Compound & Symmetry & System & experiment & Functional & Remark & Result \\
\hline
K2TiCl2I4 & C2/m & with the lattice vectors of K2HfCl2I4 & - & PBE0 & - & theoretical smallest direct gap 2.615 eV \\
orthorhombic iron disulfide & - & under biaxial strain of +0.75% in the (001) plane & - & r2SCAN & - & strain energy 1.599 meV atom⁻¹; mean in-plane stress σ_∥ (positive = tensile) 2.697 GPa \\
MoW2N6 & C222 & pressure: 0.5 GPa & - & PBEsol & without LO-TO splitting & highest Γ-point phonon frequency 1177 1/cm \\
rhombohedral indium monoselenide & - & under biaxial strain of -1.2% in the (0001) plane & unstrained InSe (rhombohedral, R3m): smallest direct gap 1.35 eV & PBEsol+D3 & - & theoretical smallest direct gap 0.529 eV \\